Simulation summary

| Crystal | System | Theory | Shortest interfacial N–Mo bond, adsorbate N to surface Mo [angstrom] | Nitrogen–hydrogen bond length in the adsorbate [angstrom] |
|---|---|---|---|---|
| NH₂ on F-precovered Mo(321) (7.2 F/nm²) | cell cross-section 1.11 nm^2 | rev-vdW-DF2 | 2.18 | 1.03 |